First-principles data

When Al1 N2 Y1 (P3m1) (under biaxial strain of -1.5% in the (0001) plane) is calculated with r2SCAN, the electron effective mass is 0.26 m₀.